DFT (PBEsol) predicts that a neutral As vacancy (site 1 of 2) in TaNb3As2P2 (C2) (32-atom cell) has an electronic density of states near the Fermi level (within about 0.4 eV) of 0.382 states/eV per atom.